{"compound": "NiMgO3", "space_group": "#148", "method": "DFT-HSE06", "calculated minimum direct band gap [eV]": 3.262}
{"compound": "MgTi2Nb", "space_group": "P4/mmm", "system": "(110) surface, 7.0 Å film", "method": "DFT-HSE06", "calculated energy gap [eV]": 0.00}
{"compound": "Pb2ClF5", "space_group": "#107", "method": "DFT-HSE06", "V/N [Å³/atom]": 24.7}
{"compound": "PbSnTi6", "space_group": "#210", "method": "SevenNet-0 (machine-learned potential)", "ΔHf [eV per atom]": -0.23}
{"compound": "α-chromium", "system": "(311) facet, 11.5 Å thick", "method": "DFT (LDA)", "DOS near EF (about ±0.2 eV) [states/eV per atom]": 0.870}
{"compound": "manganese telluride (MnTe)", "space_group": "#119", "system": "Bi incorporated on the Te sublattice (Bi_{Te}), site fraction 1/16", "method": "DFT-HSE06", "remark": "doubtful", "total spin moment per cell [μ_B]": 1}
{"compound": "Ni7Nb", "space_group": "#187", "system": "Cu incorporated on the Ni sublattice (Cu_{Ni}) (site 3 of 3), site fraction 1/21", "method": "DFT-HSE06", "DOS near EF (about ±0.4 eV) [states/eV per atom]": 0.560}
{"compound": "Au6BaSi8", "space_group": "#148", "system": "Ge incorporated on the Si sublattice (Ge_{Si}) (6-fold site), site fraction 1/16", "method": "DFT-HSE06", "DOS near EF (about ±0.4 eV) [states/eV per atom]": 0.292}